First-principles data

Within PBEsol on r²SCAN geometries, N-site Al (AlN) in Nb4N3 (I4/mmm, #139) (energetically preferred site among the inequivalent ones) (remark: not checked against measurements) is found to have an E_sol(Al) vs. bulk Al and N2 of 7.58 eV. Within GGA-PBEsol, an Cu adatom on the (111) surface of fcc Cu (unreconstructed) (remark: not checked against measurements) is found to have an E_f (relative to bulk) of 0.94 eV. Within RPBE, substitutional C (C_Si) in the off-centre configuration in rhodium silicide (RhSi) (P2_13, #198) (remark: not checked against measurements) is found to have a formation energy above that of the most favorable C site, at the Rh-rich extreme where the formation energy of a native defect falls to zero of 0.00 eV, a formation energy above that of the most favorable C site, at the Si-rich extreme where the formation energy of a native defect falls to zero of 1.48 eV and a formation energy relative to the most stable C site, at the midpoint of the chemical potential range of 0.24 eV. Within r²SCAN+rVV10, perovskite-phase CaTiO3 with Zr occupying 6 of the Ti sites in 8 formula units (one quasi-random structure, cell and atomic positions fully optimized) (remark: not checked against measurements) is found to have a formation energy relative to 0.25 perovskite CaTiO3 + 0.75 perovskite CaZrO3 of 60.2 meV per formula unit.